First-principles data

When GaAl<sub>2</sub>N<sub>2</sub>As (Imm2, #44) is calculated with DFT (PBE), the E<sub>form</sub> is -0.6 eV atom⁻¹.